Relaxed structures from a DFT study of an adlayer of CH on Al-terminated D023-ZrAl3(110)

They can include metastable forms and reference structures, such as a clean host or a free molecule. Learned potentials proposed many of the starting structures, and made any amorphous part.

A slab (Al66CHZr18), relaxed in rev-vdW-DF2 with the first 48 atoms held:
86
Lattice="12.1265 0 0 -0.2084 12.1247 0 0 0 25" pbc="T T F"
Al 6.063 0 6
Al 0.993 1.01 6
Al 8.05 2.021 6
Al 2.979 3.031 6
Al 10.036 4.042 6
Al 4.966 5.052 6
Al -0.104 6.062 6
Al 6.952 7.073 6
Al 1.882 8.083 6
Al 8.938 9.094 6
Al 3.869 10.104 6
Al 10.925 11.114 6
Al 3.529 0.505 7.417
Zr 10.662 1.439 7.417
Zr 5.437 2.602 7.417
Al 0.444 3.537 7.417
Al 7.502 4.546 7.417
Zr 2.508 5.481 7.417
Zr 9.41 6.644 7.417
Al 4.416 7.579 7.417
Al 11.474 8.588 7.417
Zr 6.481 9.523 7.417
Zr 1.256 10.685 7.417
Al 8.389 11.62 7.417
Al 6.063 0 8.834
Al 0.993 1.01 8.834
Al 8.05 2.021 8.834
Al 2.979 3.031 8.834
Al 10.036 4.042 8.834
Al 4.966 5.052 8.834
Al -0.104 6.062 8.834
Al 6.952 7.073 8.834
Al 1.882 8.083 8.834
Al 8.938 9.094 8.834
Al 3.869 10.104 8.834
Al 10.925 11.114 8.834
Zr 3.451 0.581 10.25
Al 10.584 1.516 10.25
Al 5.515 2.525 10.25
Zr 0.522 3.46 10.25
Zr 7.423 4.623 10.25
Al 2.43 5.558 10.25
Al 9.488 6.567 10.25
Zr 4.495 7.502 10.25
Zr 11.396 8.665 10.25
Al 6.403 9.599 10.25
Al 1.334 10.608 10.25
Zr 8.467 11.543 10.25
Al 6.063 0 11.581
Al 8.075 2.01 11.597
Al 10.047 4.016 11.597
Al -0.104 6.062 11.581
Al 1.871 8.109 11.597
Al 3.842 10.114 11.597
Al 1.02 1.038 11.731
Al 2.983 3.035 11.728
Al 4.982 5.069 11.711
Al 6.936 7.056 11.711
Al 8.935 9.09 11.728
Al 10.898 11.087 11.731
Zr 5.496 2.6 13.029
Zr 2.505 5.541 13.03
Zr 9.413 6.585 13.029
Zr 6.421 9.525 13.03
Zr 10.753 1.35 13.217
Zr 1.163 10.776 13.219
Al 3.537 0.581 13.317
Al 0.519 3.548 13.318
Al 11.398 8.578 13.317
Al 8.38 11.545 13.318
Al 7.463 4.584 13.419
Al 4.454 7.542 13.418
Al 6.062 0 14.256
Al 8.083 1.997 14.259
Al 10.06 4.008 14.259
Al -0.104 6.063 14.256
Al 1.857 8.117 14.258
Al 3.834 10.128 14.258
Al 1.277 1.3 14.535
Al 3.083 3.136 14.536
Al 4.992 5.08 14.523
Al 6.925 7.046 14.523
Al 8.835 8.988 14.536
Al 10.64 10.826 14.534
C 12.124 0.002 15.046
H 12.118 0.006 16.155

A slab (Al66CHZr18), relaxed in rev-vdW-DF2 with the first 48 atoms held:
86
Lattice="12.1265 0 0 -0.2084 12.1247 0 0 0 25" pbc="T T F"
Al 6.063 0 6
Al 0.993 1.01 6
Al 8.05 2.021 6
Al 2.979 3.031 6
Al 10.036 4.042 6
Al 4.966 5.052 6
Al -0.104 6.062 6
Al 6.952 7.073 6
Al 1.882 8.083 6
Al 8.938 9.094 6
Al 3.869 10.104 6
Al 10.925 11.114 6
Al 3.529 0.505 7.417
Zr 10.662 1.439 7.417
Zr 5.437 2.602 7.417
Al 0.444 3.537 7.417
Al 7.502 4.546 7.417
Zr 2.508 5.481 7.417
Zr 9.41 6.644 7.417
Al 4.416 7.579 7.417
Al 11.474 8.588 7.417
Zr 6.481 9.523 7.417
Zr 1.256 10.685 7.417
Al 8.389 11.62 7.417
Al 6.063 0 8.834
Al 0.993 1.01 8.834
Al 8.05 2.021 8.834
Al 2.979 3.031 8.834
Al 10.036 4.042 8.834
Al 4.966 5.052 8.834
Al -0.104 6.062 8.834
Al 6.952 7.073 8.834
Al 1.882 8.083 8.834
Al 8.938 9.094 8.834
Al 3.869 10.104 8.834
Al 10.925 11.114 8.834
Zr 3.451 0.581 10.25
Al 10.584 1.516 10.25
Al 5.515 2.525 10.25
Zr 0.522 3.46 10.25
Zr 7.423 4.623 10.25
Al 2.43 5.558 10.25
Al 9.488 6.567 10.25
Zr 4.495 7.502 10.25
Zr 11.396 8.665 10.25
Al 6.403 9.599 10.25
Al 1.334 10.608 10.25
Zr 8.467 11.543 10.25
Al 8.058 2.029 11.579
Al 10.038 4.049 11.582
Al 12.015 6.06 11.582
Al 1.874 8.075 11.579
Al 6.069 0 11.653
Al 1.013 1.022 11.714
Al 2.968 3.011 11.714
Al 4.979 5.071 11.721
Al 6.931 7.072 11.718
Al 8.939 9.115 11.718
Al 3.869 10.098 11.653
Al 10.906 11.101 11.721
Zr 10.676 1.464 13.037
Zr 5.449 2.599 13.043
Zr 2.484 5.467 13.037
Zr 1.259 10.673 13.043
Zr 9.402 6.651 13.052
Zr 6.423 9.58 13.169
Al 3.472 0.561 13.354
Al 0.51 3.472 13.423
Al 7.43 4.621 13.396
Al 4.433 7.502 13.354
Al 11.398 8.658 13.396
Al 8.466 11.605 13.354
Al 8.096 2.055 14.228
Al 10.037 4.057 14.236
Al 12.007 6.061 14.236
Al 1.848 8.036 14.228
Al 6.098 0.186 14.418
Al 3.683 10.066 14.418
Al 1.022 1.013 14.544
Al 2.978 3.002 14.544
Al 4.963 5.059 14.53
Al 6.904 7.056 14.53
Al 8.955 9.142 14.53
Al 10.917 11.117 14.53
C 5.445 10.541 15.07
H 5.75 10.241 16.082

A slab (Al66CHZr18), relaxed in rev-vdW-DF2 with the first 48 atoms held:
86
Lattice="12.1265 0 0 -0.2084 12.1247 0 0 0 25" pbc="T T F"
Al 6.063 0 6
Al 0.993 1.01 6
Al 8.05 2.021 6
Al 2.979 3.031 6
Al 10.036 4.042 6
Al 4.966 5.052 6
Al -0.104 6.062 6
Al 6.952 7.073 6
Al 1.882 8.083 6
Al 8.938 9.094 6
Al 3.869 10.104 6
Al 10.925 11.114 6
Al 3.529 0.505 7.417
Zr 10.662 1.439 7.417
Zr 5.437 2.602 7.417
Al 0.444 3.537 7.417
Al 7.502 4.546 7.417
Zr 2.508 5.481 7.417
Zr 9.41 6.644 7.417
Al 4.416 7.579 7.417
Al 11.474 8.588 7.417
Zr 6.481 9.523 7.417
Zr 1.256 10.685 7.417
Al 8.389 11.62 7.417
Al 6.063 0 8.834
Al 0.993 1.01 8.834
Al 8.05 2.021 8.834
Al 2.979 3.031 8.834
Al 10.036 4.042 8.834
Al 4.966 5.052 8.834
Al -0.104 6.062 8.834
Al 6.952 7.073 8.834
Al 1.882 8.083 8.834
Al 8.938 9.094 8.834
Al 3.869 10.104 8.834
Al 10.925 11.114 8.834
Zr 3.451 0.581 10.25
Al 10.584 1.516 10.25
Al 5.515 2.525 10.25
Zr 0.522 3.46 10.25
Zr 7.423 4.623 10.25
Al 2.43 5.558 10.25
Al 9.488 6.567 10.25
Zr 4.495 7.502 10.25
Zr 11.396 8.665 10.25
Al 6.403 9.599 10.25
Al 1.334 10.608 10.25
Zr 8.467 11.543 10.25
Al 8.06 2.024 11.587
Al 10.037 4.031 11.592
Al 12.01 6.073 11.581
Al 1.897 8.096 11.599
Al 3.879 10.107 11.571
Al 5.867 12.123 11.582
Al 1.015 1.018 11.715
Al 2.959 3.025 11.729
Al 4.961 5.058 11.725
Al 6.921 7.047 11.715
Al 8.937 9.09 11.706
Al 10.907 11.093 11.715
Zr 5.457 2.579 13.046
Zr 9.371 6.578 13.043
Zr 6.472 9.518 13.035
Zr 10.684 1.391 13.095
Zr 2.456 5.53 13.081
Zr 1.263 10.646 13.101
Al 11.339 8.494 13.185
Al 3.466 0.586 13.43
Al 0.502 3.467 13.37
Al 7.415 4.582 13.422
Al 4.481 7.526 13.43
Al 8.455 11.508 13.389
Al 8.056 1.979 14.245
Al 10.008 3.982 14.244
Al 3.935 10.114 14.214
Al 5.86 12.116 14.233
Al 11.971 5.958 14.254
Al 1.892 8.126 14.315
Al 1.009 1.081 14.542
Al 2.98 3.051 14.541
Al 4.945 5.048 14.549
Al 6.931 7.048 14.544
Al 8.911 9.053 14.528
Al 10.961 11.009 14.633
C 0.266 9.445 14.681
H -0.038 9.009 15.648

A slab (Al66C3H3Zr18), relaxed in rev-vdW-DF2 with the first 48 atoms held:
90
Lattice="12.1265 0 0 -0.2084 12.1247 0 0 0 25" pbc="T T F"
Al 6.063 0 6
Al 0.993 1.01 6
Al 8.05 2.021 6
Al 2.979 3.031 6
Al 10.036 4.042 6
Al 4.966 5.052 6
Al -0.104 6.062 6
Al 6.952 7.073 6
Al 1.882 8.083 6
Al 8.938 9.094 6
Al 3.869 10.104 6
Al 10.925 11.114 6
Al 3.529 0.505 7.417
Zr 10.662 1.439 7.417
Zr 5.437 2.602 7.417
Al 0.444 3.537 7.417
Al 7.502 4.546 7.417
Zr 2.508 5.481 7.417
Zr 9.41 6.644 7.417
Al 4.416 7.579 7.417
Al 11.474 8.588 7.417
Zr 6.481 9.523 7.417
Zr 1.256 10.685 7.417
Al 8.389 11.62 7.417
Al 6.063 0 8.834
Al 0.993 1.01 8.834
Al 8.05 2.021 8.834
Al 2.979 3.031 8.834
Al 10.036 4.042 8.834
Al 4.966 5.052 8.834
Al -0.104 6.062 8.834
Al 6.952 7.073 8.834
Al 1.882 8.083 8.834
Al 8.938 9.094 8.834
Al 3.869 10.104 8.834
Al 10.925 11.114 8.834
Zr 3.451 0.581 10.25
Al 10.584 1.516 10.25
Al 5.515 2.525 10.25
Zr 0.522 3.46 10.25
Zr 7.423 4.623 10.25
Al 2.43 5.558 10.25
Al 9.488 6.567 10.25
Zr 4.495 7.502 10.25
Zr 11.396 8.665 10.25
Al 6.403 9.599 10.25
Al 1.334 10.608 10.25
Zr 8.467 11.543 10.25
Al 6.063 0 11.568
Al -0.104 6.062 11.567
Al 1.008 1.024 11.747
Al 8.085 2.004 11.664
Al 2.974 3.026 11.726
Al 10.053 4.006 11.664
Al 4.987 5.073 11.707
Al 6.932 7.051 11.707
Al 1.866 8.118 11.666
Al 8.943 9.099 11.726
Al 3.833 10.119 11.666
Al 10.911 11.099 11.746
Zr 5.495 2.611 13.016
Zr 2.517 5.54 13.016
Zr 9.402 6.585 13.015
Zr 6.422 9.513 13.016
Al 3.551 0.592 13.27
Zr 10.701 1.401 13.332
Al 0.534 3.558 13.272
Al 7.46 4.587 13.339
Al 4.461 7.535 13.341
Al 11.388 8.564 13.27
Zr 1.221 10.72 13.334
Al 8.37 11.529 13.271
Al 6.065 0 14.229
Al -0.104 6.061 14.229
Al 7.911 1.983 14.428
Al 10.071 4.181 14.428
Al 1.85 7.94 14.431
Al 4.011 10.138 14.431
Al 1.272 1.291 14.534
Al 3.084 3.138 14.509
Al 5.009 5.092 14.548
Al 6.913 7.029 14.548
Al 8.834 8.987 14.509
Al 10.65 10.831 14.534
C 0.001 0 15.096
C 9.663 2.421 15.128
C 2.258 9.701 15.131
H 9.965 2.125 16.142
H 1.96 9.993 16.148
H 0 -0.001 16.206

A slab (Al66C3H3Zr18), relaxed in rev-vdW-DF2 with the first 48 atoms held:
90
Lattice="12.1265 0 0 -0.2084 12.1247 0 0 0 25" pbc="T T F"
Al 6.063 0 6
Al 0.993 1.01 6
Al 8.05 2.021 6
Al 2.979 3.031 6
Al 10.036 4.042 6
Al 4.966 5.052 6
Al -0.104 6.062 6
Al 6.952 7.073 6
Al 1.882 8.083 6
Al 8.938 9.094 6
Al 3.869 10.104 6
Al 10.925 11.114 6
Al 3.529 0.505 7.417
Zr 10.662 1.439 7.417
Zr 5.437 2.602 7.417
Al 0.444 3.537 7.417
Al 7.502 4.546 7.417
Zr 2.508 5.481 7.417
Zr 9.41 6.644 7.417
Al 4.416 7.579 7.417
Al 11.474 8.588 7.417
Zr 6.481 9.523 7.417
Zr 1.256 10.685 7.417
Al 8.389 11.62 7.417
Al 6.063 0 8.834
Al 0.993 1.01 8.834
Al 8.05 2.021 8.834
Al 2.979 3.031 8.834
Al 10.036 4.042 8.834
Al 4.966 5.052 8.834
Al -0.104 6.062 8.834
Al 6.952 7.073 8.834
Al 1.882 8.083 8.834
Al 8.938 9.094 8.834
Al 3.869 10.104 8.834
Al 10.925 11.114 8.834
Zr 3.451 0.581 10.25
Al 10.584 1.516 10.25
Al 5.515 2.525 10.25
Zr 0.522 3.46 10.25
Zr 7.423 4.623 10.25
Al 2.43 5.558 10.25
Al 9.488 6.567 10.25
Zr 4.495 7.502 10.25
Zr 11.396 8.665 10.25
Al 6.403 9.599 10.25
Al 1.334 10.608 10.25
Zr 8.467 11.543 10.25
Al 6.068 0.009 11.633
Al 10.05 4.022 11.582
Al -0.103 6.057 11.568
Al 1.038 1.019 11.741
Al 8.083 2.009 11.657
Al 2.988 3.016 11.736
Al 4.985 5.061 11.713
Al 6.928 7.052 11.712
Al 1.861 8.109 11.671
Al 8.94 9.097 11.727
Al 3.826 10.108 11.657
Al 10.909 11.081 11.735
Zr 2.502 5.528 13.019
Zr 9.411 6.594 13.014
Zr 6.422 9.531 13.028
Al 3.557 0.519 13.198
Zr 10.767 1.342 13.208
Zr 5.549 2.557 13.16
Al 0.541 3.519 13.299
Al 7.492 4.607 13.337
Al 4.464 7.521 13.317
Al 11.389 8.553 13.262
Zr 1.197 10.71 13.34
Al 8.407 11.542 13.262
Al 10.084 4.032 14.245
Al 11.988 6.032 14.239
Al 8.278 2.001 14.433
Al 1.848 7.909 14.442
Al 3.953 10.102 14.406
Al 5.872 11.985 14.404
Al 1.317 1.272 14.54
Al 3.062 3.156 14.533
Al 5.007 5.106 14.529
Al 6.915 7.047 14.527
Al 8.82 9.002 14.541
Al 10.645 10.815 14.554
C 12.12 0.014 15.054
C 6.471 1.644 15.061
C 2.212 9.675 15.141
H 6.189 1.946 16.078
H 12.077 0.048 16.162
H 1.927 9.966 16.161

A slab (Al66C3H3Zr18), relaxed in rev-vdW-DF2 with the first 48 atoms held:
90
Lattice="12.1265 0 0 -0.2084 12.1247 0 0 0 25" pbc="T T F"
Al 6.063 0 6
Al 0.993 1.01 6
Al 8.05 2.021 6
Al 2.979 3.031 6
Al 10.036 4.042 6
Al 4.966 5.052 6
Al -0.104 6.062 6
Al 6.952 7.073 6
Al 1.882 8.083 6
Al 8.938 9.094 6
Al 3.869 10.104 6
Al 10.925 11.114 6
Al 3.529 0.505 7.417
Zr 10.662 1.439 7.417
Zr 5.437 2.602 7.417
Al 0.444 3.537 7.417
Al 7.502 4.546 7.417
Zr 2.508 5.481 7.417
Zr 9.41 6.644 7.417
Al 4.416 7.579 7.417
Al 11.474 8.588 7.417
Zr 6.481 9.523 7.417
Zr 1.256 10.685 7.417
Al 8.389 11.62 7.417
Al 6.063 0 8.834
Al 0.993 1.01 8.834
Al 8.05 2.021 8.834
Al 2.979 3.031 8.834
Al 10.036 4.042 8.834
Al 4.966 5.052 8.834
Al -0.104 6.062 8.834
Al 6.952 7.073 8.834
Al 1.882 8.083 8.834
Al 8.938 9.094 8.834
Al 3.869 10.104 8.834
Al 10.925 11.114 8.834
Zr 3.451 0.581 10.25
Al 10.584 1.516 10.25
Al 5.515 2.525 10.25
Zr 0.522 3.46 10.25
Zr 7.423 4.623 10.25
Al 2.43 5.558 10.25
Al 9.488 6.567 10.25
Zr 4.495 7.502 10.25
Zr 11.396 8.665 10.25
Al 6.403 9.599 10.25
Al 1.334 10.608 10.25
Zr 8.467 11.543 10.25
Al 10.038 4.035 11.641
Al -0.076 6.06 11.581
Al 1.897 8.064 11.59
Al 3.863 10.104 11.569
Al 6.043 0.033 11.667
Al 0.988 1.013 11.732
Al 8.011 2.038 11.727
Al 2.961 2.998 11.738
Al 5.001 5.067 11.734
Al 6.957 7.065 11.721
Al 8.955 9.122 11.706
Al 10.904 11.106 11.708
Zr 9.478 6.658 13.017
Zr 6.467 9.557 13.015
Zr 1.245 10.622 13.021
Al 3.422 0.475 13.245
Zr 10.568 1.493 13.156
Al 0.499 3.49 13.214
Al 7.528 4.622 13.233
Zr 2.628 5.391 13.23
Zr 5.398 2.637 13.32
Al 4.508 7.561 13.311
Al 8.419 11.552 13.288
Al 11.433 8.637 13.4
Al -0.025 6.082 14.237
Al 3.83 10.065 14.239
Al 1.914 8.054 14.257
Al 10.037 4.29 14.442
Al 5.843 11.931 14.438
Al 0.908 0.908 14.527
Al 8.015 2.088 14.541
Al 2.719 2.719 14.549
Al 7.057 7.17 14.534
Al 8.959 9.127 14.522
Al 10.877 11.07 14.522
Al 5.284 5.299 14.558
C 9.849 2.475 15.094
C 3.835 4.171 15.058
C 6.256 1.58 15.171
H 10.137 2.194 16.115
H 5.931 1.833 16.189
H 3.804 4.212 16.166

A slab (Al66C3H3Zr18), relaxed in rev-vdW-DF2 with the first 48 atoms held:
90
Lattice="12.1265 0 0 -0.2084 12.1247 0 0 0 25" pbc="T T F"
Al 6.063 0 6
Al 0.993 1.01 6
Al 8.05 2.021 6
Al 2.979 3.031 6
Al 10.036 4.042 6
Al 4.966 5.052 6
Al -0.104 6.062 6
Al 6.952 7.073 6
Al 1.882 8.083 6
Al 8.938 9.094 6
Al 3.869 10.104 6
Al 10.925 11.114 6
Al 3.529 0.505 7.417
Zr 10.662 1.439 7.417
Zr 5.437 2.602 7.417
Al 0.444 3.537 7.417
Al 7.502 4.546 7.417
Zr 2.508 5.481 7.417
Zr 9.41 6.644 7.417
Al 4.416 7.579 7.417
Al 11.474 8.588 7.417
Zr 6.481 9.523 7.417
Zr 1.256 10.685 7.417
Al 8.389 11.62 7.417
Al 6.063 0 8.834
Al 0.993 1.01 8.834
Al 8.05 2.021 8.834
Al 2.979 3.031 8.834
Al 10.036 4.042 8.834
Al 4.966 5.052 8.834
Al -0.104 6.062 8.834
Al 6.952 7.073 8.834
Al 1.882 8.083 8.834
Al 8.938 9.094 8.834
Al 3.869 10.104 8.834
Al 10.925 11.114 8.834
Zr 3.451 0.581 10.25
Al 10.584 1.516 10.25
Al 5.515 2.525 10.25
Zr 0.522 3.46 10.25
Zr 7.423 4.623 10.25
Al 2.43 5.558 10.25
Al 9.488 6.567 10.25
Zr 4.495 7.502 10.25
Zr 11.396 8.665 10.25
Al 6.403 9.599 10.25
Al 1.334 10.608 10.25
Zr 8.467 11.543 10.25
Al 6.054 0.022 11.574
Al 10.039 4.033 11.637
Al -0.082 6.054 11.574
Al 3.86 10.106 11.637
Al 0.987 1.004 11.736
Al 8.025 2.036 11.657
Al 2.942 2.993 11.733
Al 4.999 5.086 11.715
Al 6.952 7.072 11.72
Al 1.898 8.059 11.657
Al 8.966 9.121 11.714
Al 10.918 11.108 11.716
Zr 9.455 6.632 13.015
Zr 6.469 9.568 13.016
Al 3.488 0.519 13.228
Zr 10.553 1.499 13.159
Zr 5.351 2.715 13.205
Al 0.46 3.496 13.228
Zr 2.623 5.397 13.206
Zr 1.318 10.577 13.159
Al 7.505 4.619 13.272
Al 4.49 7.583 13.273
Al 11.416 8.607 13.335
Al 8.409 11.562 13.335
Al 6.055 0.042 14.229
Al -0.062 6.054 14.229
Al 7.853 2.04 14.432
Al 10.048 4.236 14.428
Al 1.905 7.887 14.431
Al 4.063 10.119 14.428
Al 0.899 0.914 14.528
Al 2.687 2.733 14.523
Al 8.962 9.116 14.505
Al 10.876 11.064 14.51
Al 5.26 5.35 14.562
Al 7.056 7.178 14.56
C 3.97 4.034 15.018
C 9.651 2.447 15.062
C 2.281 9.692 15.062
H 9.944 2.133 16.073
H 3.979 4.041 16.128
H 1.962 9.979 16.074

A slab (Al66C6H6Zr18), relaxed in rev-vdW-DF2 with the first 48 atoms held:
96
Lattice="12.1265 0 0 -0.2084 12.1247 0 0 0 25" pbc="T T F"
Al 6.063 0 6
Al 0.993 1.01 6
Al 8.05 2.021 6
Al 2.979 3.031 6
Al 10.036 4.042 6
Al 4.966 5.052 6
Al -0.104 6.062 6
Al 6.952 7.073 6
Al 1.882 8.083 6
Al 8.938 9.094 6
Al 3.869 10.104 6
Al 10.925 11.114 6
Al 3.529 0.505 7.417
Zr 10.662 1.439 7.417
Zr 5.437 2.602 7.417
Al 0.444 3.537 7.417
Al 7.502 4.546 7.417
Zr 2.508 5.481 7.417
Zr 9.41 6.644 7.417
Al 4.416 7.579 7.417
Al 11.474 8.588 7.417
Zr 6.481 9.523 7.417
Zr 1.256 10.685 7.417
Al 8.389 11.62 7.417
Al 6.063 0 8.834
Al 0.993 1.01 8.834
Al 8.05 2.021 8.834
Al 2.979 3.031 8.834
Al 10.036 4.042 8.834
Al 4.966 5.052 8.834
Al -0.104 6.062 8.834
Al 6.952 7.073 8.834
Al 1.882 8.083 8.834
Al 8.938 9.094 8.834
Al 3.869 10.104 8.834
Al 10.925 11.114 8.834
Zr 3.451 0.581 10.25
Al 10.584 1.516 10.25
Al 5.515 2.525 10.25
Zr 0.522 3.46 10.25
Zr 7.423 4.623 10.25
Al 2.43 5.558 10.25
Al 9.488 6.567 10.25
Zr 4.495 7.502 10.25
Zr 11.396 8.665 10.25
Al 6.403 9.599 10.25
Al 1.334 10.608 10.25
Zr 8.467 11.543 10.25
Al 6.059 0.048 11.632
Al -0.086 6.052 11.561
Al 3.818 10.116 11.638
Al 1.001 1.008 11.734
Al 8.058 2.025 11.737
Al 2.977 3.01 11.739
Al 10.057 4.005 11.656
Al 4.998 5.067 11.724
Al 1.865 8.092 11.681
Al 10.92 11.092 11.727
Al 6.943 7.066 11.756
Al 8.947 9.113 11.762
Zr 6.399 9.585 12.979
Al 7.552 4.546 13.142
Zr 9.426 6.632 13.128
Al 3.505 0.505 13.152
Zr 5.482 2.61 13.245
Al 0.511 3.518 13.173
Zr 2.601 5.451 13.183
Al 4.451 7.586 13.204
Al 11.47 8.552 13.157
Al 8.347 11.598 13.173
Zr 10.658 1.397 13.286
Zr 1.21 10.681 13.348
Al -0.065 6.039 14.232
Al 3.978 10.077 14.419
Al 5.903 11.968 14.43
Al 1.131 1.206 14.484
Al 2.908 2.856 14.507
Al 10.054 4.208 14.45
Al 5.277 5.298 14.541
Al 1.889 7.9 14.473
Al 10.615 10.808 14.5
Al 8.078 2.007 14.586
Al 6.853 7.275 14.692
Al 8.719 9.144 14.672
C 6.266 1.631 15.146
C 3.685 4.455 15.143
C -0.109 11.903 15.129
C 9.87 2.434 15.174
C 8.751 7.24 15.201
C 2.238 9.668 15.156
H 5.915 1.897 16.152
H 10.201 2.139 16.178
H 3.568 4.554 16.237
H 9.136 6.887 16.165
H 1.955 9.986 16.168
H -0.084 11.902 16.236

A slab (Al66C6H6Zr18), relaxed in rev-vdW-DF2 with the first 48 atoms held:
96
Lattice="12.1265 0 0 -0.2084 12.1247 0 0 0 25" pbc="T T F"
Al 6.063 0 6
Al 0.993 1.01 6
Al 8.05 2.021 6
Al 2.979 3.031 6
Al 10.036 4.042 6
Al 4.966 5.052 6
Al -0.104 6.062 6
Al 6.952 7.073 6
Al 1.882 8.083 6
Al 8.938 9.094 6
Al 3.869 10.104 6
Al 10.925 11.114 6
Al 3.529 0.505 7.417
Zr 10.662 1.439 7.417
Zr 5.437 2.602 7.417
Al 0.444 3.537 7.417
Al 7.502 4.546 7.417
Zr 2.508 5.481 7.417
Zr 9.41 6.644 7.417
Al 4.416 7.579 7.417
Al 11.474 8.588 7.417
Zr 6.481 9.523 7.417
Zr 1.256 10.685 7.417
Al 8.389 11.62 7.417
Al 6.063 0 8.834
Al 0.993 1.01 8.834
Al 8.05 2.021 8.834
Al 2.979 3.031 8.834
Al 10.036 4.042 8.834
Al 4.966 5.052 8.834
Al -0.104 6.062 8.834
Al 6.952 7.073 8.834
Al 1.882 8.083 8.834
Al 8.938 9.094 8.834
Al 3.869 10.104 8.834
Al 10.925 11.114 8.834
Zr 3.451 0.581 10.25
Al 10.584 1.516 10.25
Al 5.515 2.525 10.25
Zr 0.522 3.46 10.25
Zr 7.423 4.623 10.25
Al 2.43 5.558 10.25
Al 9.488 6.567 10.25
Zr 4.495 7.502 10.25
Zr 11.396 8.665 10.25
Al 6.403 9.599 10.25
Al 1.334 10.608 10.25
Zr 8.467 11.543 10.25
Al 8.087 2.012 11.641
Al 5.87 12.094 11.632
Al 1.003 1.065 11.745
Al 2.96 3.053 11.723
Al 10.034 4.038 11.673
Al 4.989 5.04 11.683
Al 12.018 6.066 11.657
Al 6.915 7.081 11.676
Al 1.855 8.097 11.654
Al 8.938 9.113 11.733
Al 3.873 10.144 11.653
Al 10.898 11.126 11.737
Zr 5.473 2.551 13.013
Al 4.299 7.757 13.025
Al 11.413 8.582 13.145
Zr 1.242 10.729 13.107
Al 3.509 0.589 13.191
Al 0.472 3.608 13.202
Al 7.455 4.512 13.194
Zr 9.264 6.663 13.162
Al 8.402 11.616 13.152
Zr 10.691 1.456 13.337
Zr 2.527 5.61 13.271
Zr 6.497 9.525 13.314
Al 6.035 0.093 14.386
Al 7.921 1.973 14.406
Al 10.023 4.177 14.424
Al 11.874 6.072 14.408
Al 6.553 6.8 14.375
Al 1.25 1.248 14.527
Al 3.014 2.998 14.532
Al 1.656 8.355 14.518
Al 9.126 9.191 14.531
Al 3.662 10.274 14.467
Al 10.829 10.926 14.509
Al 4.964 4.662 14.662
C 4.546 6.576 14.65
C 1.48 6.547 15.127
C 7.62 8.201 15.088
C 5.451 10.455 15.139
C 11.846 0.365 15.207
C 9.624 2.442 15.162
H 4.219 7.059 15.588
H 1.83 6.225 16.118
H 9.904 2.174 16.189
H 7.563 8.21 16.194
H 5.775 10.209 16.158
H 11.782 0.391 16.309

A slab (Al66C9H9Zr18), relaxed in rev-vdW-DF2 with the first 48 atoms held:
102
Lattice="12.1265 0 0 -0.2084 12.1247 0 0 0 25" pbc="T T F"
Al 6.063 0 6
Al 0.993 1.01 6
Al 8.05 2.021 6
Al 2.979 3.031 6
Al 10.036 4.042 6
Al 4.966 5.052 6
Al -0.104 6.062 6
Al 6.952 7.073 6
Al 1.882 8.083 6
Al 8.938 9.094 6
Al 3.869 10.104 6
Al 10.925 11.114 6
Al 3.529 0.505 7.417
Zr 10.662 1.439 7.417
Zr 5.437 2.602 7.417
Al 0.444 3.537 7.417
Al 7.502 4.546 7.417
Zr 2.508 5.481 7.417
Zr 9.41 6.644 7.417
Al 4.416 7.579 7.417
Al 11.474 8.588 7.417
Zr 6.481 9.523 7.417
Zr 1.256 10.685 7.417
Al 8.389 11.62 7.417
Al 6.063 0 8.834
Al 0.993 1.01 8.834
Al 8.05 2.021 8.834
Al 2.979 3.031 8.834
Al 10.036 4.042 8.834
Al 4.966 5.052 8.834
Al -0.104 6.062 8.834
Al 6.952 7.073 8.834
Al 1.882 8.083 8.834
Al 8.938 9.094 8.834
Al 3.869 10.104 8.834
Al 10.925 11.114 8.834
Zr 3.451 0.581 10.25
Al 10.584 1.516 10.25
Al 5.515 2.525 10.25
Zr 0.522 3.46 10.25
Zr 7.423 4.623 10.25
Al 2.43 5.558 10.25
Al 9.488 6.567 10.25
Zr 4.495 7.502 10.25
Zr 11.396 8.665 10.25
Al 6.403 9.599 10.25
Al 1.334 10.608 10.25
Zr 8.467 11.543 10.25
Al 8.073 2.059 11.647
Al 4.983 5.059 11.63
Al -0.094 6.067 11.641
Al 6.036 0 11.654
Al 1.02 1.031 11.721
Al 2.981 3.038 11.744
Al 10.107 4.062 11.715
Al 6.928 7.093 11.731
Al 1.889 8.107 11.663
Al 8.954 9.077 11.713
Al 3.872 10.154 11.75
Al 10.914 11.124 11.687
Al 7.632 4.512 12.952
Al 4.393 7.75 13.049
Al 8.298 11.795 12.976
Zr 5.498 2.643 13.061
Zr 2.624 5.56 13.118
Al 11.372 8.629 13.144
Al 3.516 0.569 13.16
Al 0.552 3.576 13.179
Zr 10.744 1.487 13.268
Zr 9.391 6.635 13.252
Zr 1.166 10.745 13.329
Zr 6.636 9.553 13.482
Al 0.027 6.022 14.39
Al 6.442 6.463 14.434
Al 1.691 8.009 14.377
Al 10.571 10.957 14.367
Al 5.861 0.268 14.503
Al 1.226 1.242 14.513
Al 10.181 3.988 14.541
Al 7.763 2.217 14.568
Al 2.938 2.955 14.575
Al 3.835 10.207 14.564
C 6.606 4.256 14.675
C 4.384 6.507 14.652
Al 9.109 8.912 14.713
C 8.578 10.796 14.668
Al 4.669 4.604 15.049
C 12.026 0.043 15.068
C 9.588 2.22 15.122
C 10.369 5.807 15.142
C 7.612 7.8 15.067
C 2.094 9.686 15.183
C 5.608 10.61 15.224
H 4.127 7.114 15.539
H 7.201 4.209 15.611
H 8.223 11.274 15.596
H 9.908 1.893 16.122
H 11.961 0.059 16.175
H 10.136 6.1 16.174
H 7.621 7.842 16.182
H 1.772 9.946 16.201
H 5.913 10.393 16.258
